Calculated properties

PET-OMat-S (machine-learned potential) predicts that La6InPb2 in P-62m has a mean atomic volume of 34.7 A^3/atom.

rVV10 gives monoclinic benzene (C6H6) in P21/c (+3% biaxial strain in the (001) plane) (remark: doubtful) a directionally averaged hole effective mass (harmonic mean) of 2.577 m₀.

GGA-PBEsol gives HgZn4As3 in R-3m a D_calc of 7.160 g/cm³, a mean nearest-neighbour distance of 2.562 angstrom, a unit cell dimension a of 4.088 angstrom, a unit cell dimension c of 33.02 angstrom and an average distance from the Hg site to its 6 nearest neighbors of 3.043 angstrom.

rev-vdW-DF2 predicts that CH4N2Te in P4/nmm has a Hill-averaged shear modulus G_H of 8.14 GPa, a Hill-averaged Young's modulus of 21.25 GPa, an elastic stiffness coefficient c11 of 24.35 GPa, an elastic stiffness coefficient c12 of 8.81 GPa and an elastic stiffness coefficient c13 of 16.00 GPa.

mBEEF predicts that gadolinium trihydride in P6_3/mmc (-1% biaxial strain in the (0001) plane) has a near-Fermi-level density of states (DOS, window half-width ≈ 0.2 eV) of 0.019 states/eV per atom, a largest local spin magnetic moment μ_spin of 6.847 μB, an E_strain of 1.706 meV per atom and a ⟨σ_∥⟩ (tension positive) of -2.387 GPa.

mBJ predicts that 10H-zinc(II) sulfide (+1.5% shear strain between [11-20] and [1-100]) has a theoretical smallest valence-to-conduction band gap at the same k-point of 3.723 eV. Measurements on unstrained ZnS (cubic, F-43m) find a band gap of 3.8 eV (single crystal).

DFT-LDA predicts that γ-Cu3Sn (at 4 GPa) has a near-Fermi-level density of states (DOS, window half-width ≈ 0.2 eV) of 0.208 states/eV per atom and an average Fermi velocity of 12.52 10⁵ m/s.

PET-OMat-S (machine-learned potential) gives HfTi2Cr2N5 in R3m (+1.6% biaxial strain in the (0001) plane) a mean atomic volume of 9.9 A^3/atom.